First-principles data

| Crystal | System | Method | Shortest bond from adsorbate Al to surface Ni [Å] | Shortest bond from adsorbate Al to surface Al [Å] | Shortest bond from adsorbate H to surface Al [Å] | Shortest bond from adsorbate H to surface Ni [Å] | Al-N bond length within the adsorbate [Å] | Longest C-N bond length within the adsorbate [Å] |
|---|---|---|---|---|---|---|---|---|
| AlH3(N(CH3)3) adsorbed on Al/Ni-terminated NiAl(110) precovered with 3.2 CH2CHCH2 per nm² | simulation cell of 0.94 nm² in the surface plane | rev-vdW-DF2 | 2.35 | 2.59 | 1.97 | 1.61 | 2.07 | 1.49 |